First-principles data

The (001) surface of Sc4FeTe (space group C2/c) (5.1 Å film) was studied in PBEsol+DMFT, where its theoretical Eg equals 0.00 eV. tetragonal Hf2CN (space group #129) was studied in r²SCAN, where its theoretical Eg equals 0.00 eV. A (010) slab of monoclinic SrLaGa2 (space group #11) (4.3 Å thick film) was studied in GGA-PBEsol, where its theoretical Eg equals 0.00 eV. The (100) surface of CaMgCu (space group Pbcm) (11.4 Å film) was studied in HSE, where its theoretical Eg equals 0.00 eV. Within HSE, a (100) slab of tetragonal Ir3RhIn4 (space group #139) (6.9 Å thick film) is found to have a theoretical Eg of 0.00 eV. monoclinic Ni5Pt3Pd6Al2 (space group #5) was studied in HSE, where its theoretical Eg equals 0.00 eV. tetragonal CaPbSn2O6 (space group #123) was studied in GGA-PBEsol, where its theoretical Eg equals 1.55 eV. Within PBEsol+SOC, the (100) surface of GdVO4 (space group I41/amd) (3.6 Å film) is found to have a theoretical Eg of 2.98 eV.